DFT results

* B20 CoSi (P2₁3): RPA@PBEsol (remark: doubtful: it includes the strain energy of another functional's geometry) energy of formation -0.46 eV/atom; vs expt.: formation enthalpy -100.4 kJ/mol (298 K)